Computed values

r²SCAN predicts that an O atom (bonded to 2 In, 1 Ga and 1 Zn; 3.90 Å from the defect) at an O vacancy (charge +2; the missing O was bonded to 2 In and 1 Ga; nearest metals Ga at 2.1 Å, In at 2.4 Å, In at 2.8 Å, Ga at 3.5 Å and In at 3.8 Å) in a-InGaZnO4 model prepared by cooling at 270 K/ps (remark: not checked against measurements; a learned potential made the glass; includes a lasting rearrangement of the glass; without the cell's charged background, about 0.2 eV higher per unit of positive charge; with the core hole its sign may differ) has an initial-state O 1s binding-energy shift (relative to its element's mean in the defect-free film) of 0.08 eV and an initial-state O 1s binding-energy shift (relative to the same atom without the defect) of 0.41 eV.